Calculated properties

Task: estimate the PBEsol+SOC result for a (001) slab of TlAt (thallium astatide) in Fm$\bar{3}$m, #225 (7.0 Å thick).
Answer: calculated bandgap 1.3 eV

Task: estimate the HISS result for the (100) surface of La5GaSe4 in I4/m (4.8 Å film).
Answer: calculated bandgap 0.0 eV